First-principles data

Formula  Symmetry  Functional  Computed band gap with SOC [eV]
intermetallic MoNi4Pt5  P4/mmm  r2SCAN meta-GGA  0.00
lanthanum platinum telluride (La6PtTe5)  C2/m  r²SCAN+rVV10  0.00
strontium yttrium scandium telluride (Sr3Y3ScTe8)  R-3m  HSE06 hybrid DFT  0.00
Ir3Se2Te4  C2/m  r2SCAN meta-GGA  0.00
intermetallic HfCo4In  F-43m  r2SCAN meta-GGA  0.00
intermetallic Hf2IrPd  Cmcm  r2SCAN meta-GGA  0.00
intermetallic Sr5Pd2Bi5  C2/m  r²SCAN+rVV10  0.00
nickel rhodium telluride (NiRh2Te2)  Ibam  HSE06 hybrid DFT  0.00